First-principles data

Calculations on Co3 Fe2 Pt1 [Pmm2] with PW91 yield a total magnetic moment per atom of 1.77 Bohr magnetons per atom.

Calculations on the (001) face of wolframite-type MnMoO₄ (7.5 Å film) with LDA+U (remark: not the ground state) yield a total magnetic moment per atom of 0.83 Bohr magnetons per atom.

Calculations on the (010) face of Ge1 Sn1 V1 [Fdd2] (9.0 Å film) with PBEsol yield a total magnetic moment per atom of 0.26 Bohr magnetons per atom.

Calculations on Hf2 Nb1 O8 V1 [I4̄] with LAK yield a total magnetic moment per atom of 0.17 Bohr magnetons per atom.

Calculations on the (001) face of Co [Fm3̄m] (3.5 Å film) with PBEsol yield a total magnetic moment per atom of 1.78 Bohr magnetons per atom.

With PBEsol, we obtain for RuCoCu2 [P3m1] a total magnetic moment per atom of 0.29 Bohr magnetons per atom.

With PBE, we obtain for the (311) face of Ni (5.2 Å film) a total magnetic moment per atom of 0.70 Bohr magnetons per atom.

With PW91, we obtain for the (001) face of rutile-type VF₂ (8.1 Å film) a total magnetic moment per atom of 1.00 Bohr magnetons per atom.

Calculations on Cd3 Co1 Se4 [Amm2] with optB88-vdW yield a total magnetic moment per atom of 0.38 Bohr magnetons per atom.

With HSE06, we obtain for Nb1 O4 V1 [Cmmm] a total magnetic moment per atom of 0.33 Bohr magnetons per atom.

Calculations on the (010) face of Fe3 Mn2 [Fmmm] (5.9 Å film) with optB88-vdW (remark: doubtful) yield a total magnetic moment per atom of 1.78 Bohr magnetons per atom.

With PBE, we obtain for Fe1 Ni1 [P4mm] a total magnetic moment per atom of 1.59 Bohr magnetons per atom. Measurements on Fe0.5Ni0.5 (alloy, Fm-3m) find a saturation moment per atom of 1.56 μB (single crystal, 300 K, disordered, volume magnetization).

Calculations on Co2B [I4/mcm] with revPBE yield a total magnetic moment per atom of 0.70 Bohr magnetons per atom. Experimentally, it has a saturation moment per atom of 0.507 μB (Al2Cu type, bulk magnetic measurements).

With PBE, we obtain for Mn1 Si2 V1 [P2₁] a total magnetic moment per atom of 0.23 Bohr magnetons per atom.

Calculations on a thin (101)-oriented layer of Cu1 O1 (about 8 Å thick, with Se for the outermost O) with PBEsol yield a total magnetic moment per atom of 0.05 Bohr magnetons per atom.

Calculations on Fe2 O6 Sc1 Ti1 [R3] with PBE (remark: not the ground state) yield a total magnetic moment per atom of 0.90 Bohr magnetons per atom.